Calculated properties

Formula & Space group & System & Method & Remark & Isotropic ⁹¹Zr HFCC [MHz] \\
\hline
ordered Hf0.5Zr0.5O2 & Pc & substitutional Cr impurity at the Hf site (CrHf), polar orthorhombic phase, Hf and Zr in alternate (001) planes, charge -2, spin 2, about C1 symmetry, nucleus: Zr with 7 O at 2.05 to 2.24 Å, 3.39 Å from the atom with the most spin & DFT-HSE06 & hardly checked against measurements for such a metal; the isotropic part is numerically unsure by about 3 MHz; the isotropic part lacks core polarization & -0.95 \\
monoclinic ZrO2 & P2_1/c & C-Ge pair (CO–GeZr), charge -1, spin 1/2, on the O site with 4 Zr at a mean 2.21 Å, about C1 symmetry, nucleus: Zr with 6 O at 2.02 to 2.34 Å and 1 C at 2.32 Å, 2.32 Å from the atom with the most spin & DFT-HSE06 & this charge is never the stable one; the isotropic part is numerically unsure by about 3 MHz; the isotropic part lacks core polarization & -13.9 \\